[r2SCAN+rVV10] Bi5Ca [#65]: ρλ product along the least favorable axis = 20.9 ×10⁻¹⁶ Ω m²
[r2SCAN] Al2CuIr2CoV2 [#115]: ρλ product along the least favorable axis = 45.8 ×10⁻¹⁶ Ω m², spin polarization P of the electric current = 33 %
[r2SCAN] IrY4SeS2 [#10]: ρλ product along the least favorable axis = 21.6 ×10⁻¹⁶ Ω m²
[r2SCAN] Sn4Mg2Sr3 [#12]: ρλ product along the least favorable axis = 105 ×10⁻¹⁶ Ω m²
[r2SCAN] GaZn11Y [#12]: ρλ product along the least favorable axis = 18.1 ×10⁻¹⁶ Ω m²
[r2SCAN] Ti2Pd9Cu [P4/mmm]: ρλ product along the least favorable axis = 26.5 ×10⁻¹⁶ Ω m²
[r2SCAN] ZnIr2LaCa [#44]: ρλ product along the least favorable axis = 27.9 ×10⁻¹⁶ Ω m²
[r2SCAN+rVV10] Bi4Ag2Sr3 [#12]: ρλ product along the least favorable axis = 727 ×10⁻¹⁶ Ω m²
[r2SCAN] Au3Cu2Mg2 [#65]: ρλ product along the least favorable axis = 13.0 ×10⁻¹⁶ Ω m²
[r2SCAN] Au2Sb [#12]: ρλ product along the least favorable axis = 17.9 ×10⁻¹⁶ Ω m²
[r2SCAN] AuCuCa2 [#11]: ρλ product along the least favorable axis = 21.0 ×10⁻¹⁶ Ω m²
[r2SCAN] Al2RhMn [#123]: ρλ product along the least favorable axis = 24.9 ×10⁻¹⁶ Ω m²